Calculations on K4NiO4 in I-4, No. 82 with r2SCAN yield a volume of 19.6 Å³/atom. Calculations on Y4MgS7 in Cm, No. 8 with r2SCAN yield a calculated least direct gap of 1.79 eV. Calculations on Li2PtO3 in C2/m with PBE yield a volume of 9.6 Å³/atom. Calculations on RbK2As7 in P-1, No. 2 with r²SCAN+rVV10 yield a volume of 32.6 Å³/atom. With HSE06, we obtain for rubidium cadmium bromide (RbCdBr3) in P4/mbm, No. 127 a calculated least direct gap of 2.53 eV. With r2SCAN, we obtain for MnTcO3 in R-3, No. 148 a volume of 11.1 Å³/atom. With r²SCAN+U, we obtain for ScCrF6 in R32, No. 155 a calculated band gap of 3.96 eV. Calculations on SbCl5 in P63/mmc with HSEsol yield a formation energy of -0.73 eV/atom. With r²SCAN+rVV10, we obtain for Rb2Hg3Te4 in P42/mcm, No. 132 a bulk modulus of 20 GPa. Calculations on ordered Hg0.5Cd0.5F2 in I41/amd, No. 141 with PBE yield a formation energy of -1.78 eV/atom. Calculations on Cr2MoO6 in P42/mnm, No. 136 with HSE06 yield a largest atomic moment of 2.40 μB, a magnetisation of 0.00 T and a lead of parallel spins over the best other order of -19 meV per magnetic atom. With PET-OMat, we obtain for MnMo2O7 in R-3, No. 148 a rise of pressure for each kelvin at fixed volume and 300 K by a learned potential of 0.37 MPa/K. Calculations on Mg6RhO8 in Fm-3m, No. 225 with r2SCAN yield a volume of 10.0 Å³/atom. Calculations on SrLaCuGaO5 in Cm with r2SCAN yield a magnetic moment of 0.00 μB/atom. With HSE06, we obtain for MgAlPS in Pca21 a calculated band gap of 3.60 eV. With r2SCAN, we obtain for Fe2SeI4 in C2 a formation energy of -0.32 eV/atom.